Task: estimate the r2SCAN result for N trapped at a vacancy in Ta in Im-3m (vacancies in equilibrium, under 1 bar each of NH3 and H2, if no compound forms) (remark: not checked against measurements).
Answer: base-10 logarithm of the solid solubility of nitrogen at 100 °C in atoms per matrix atom -3.9